DFT results

LDA gives HfO$_2$ (Pca2₁) ((111) growth plane, -2% biaxial strain) (remark: not checked against measurements) a mean static dielectric constant at fixed strain of 20.1, a through-thickness static dielectric constant at fixed strain of 21.4, a mean optical dielectric constant of 5.17, an ε$_a$ at fixed strain (static, long axis) of 18.1, a static relative permittivity ε$_r$ along the b axis at constant strain of 22.0 and a polar-axis (c) static dielectric constant, strain-clamped of 20.3. PBEsol gives LaIr2B2C in I4/mmm (r2SCAN structure) an average carrier speed at the Fermi level of 5.75 ×10⁵ m/s. RPBE//r2SCAN+rVV10 gives the reaction O(surface) + 2 HF(g) → 2 F(surface) + H2O(g) on rearranged form of bare β-Ga2O3(010), after replacing 7.3 O per nm² by 2 F each (1.37 nm² cell) (remark: not checked against measurements; a rebuilt layer, which a real surface needn't reach) a mean differential reaction energy over the range from zero to this coverage of -1.26 eV and a mean ΔE$_{rxn}$ from 5.1 nm⁻² up to this coverage of -1.10 eV. PBEsol on HSE06 geometries gives P on Si's site in HfSiO4 in I41/amd (charge 0, spin 1/2, about C2 symmetry, nucleus: Si with 4 O at 1.62 to 1.63 Å, 5.5 Å from the atom with the most spin, mean of 2 alike) (remark: this charge is never the stable one) a spin-up minus spin-down electron count in the atom's Voronoi cell of 0.001 electrons.